Al2 As1 Ga1 In3 N3 P2 (space group P1) | HSE (remark: doubtful: it includes the strain energy of another functional's geometry) | energy of mixing from Ga4Al2N3AsP2 and In4Al2N3AsP2 in the R3 structure -25.32 meV/atom